Computed values

According to LDA, TiO2 crystallized in the anatase phase ((001) film strained 50% of the way to the lattice of LaNiO3, space group I41/amd, the ideal anatase cell's axes a ≤ b) (remark: the same calculation in r2SCAN+rVV10 missed its lab check; r2SCAN+rVV10 missed a lab check of how strain shifts anatase's soft mode) has a soft-mode frequency along the a axis of 237 cm^-1, a frequency of the b-polarised soft phonon of 237 cm^-1, a frequency of the soft mode polarized along c of 348 cm^-1, a Δε_soft/ε_ion along a of 0.78, a relative weight of the soft mode in the phonon part of the permittivity (E ∥ b) of 0.78 and a Δε_soft/ε_ion along c of 1.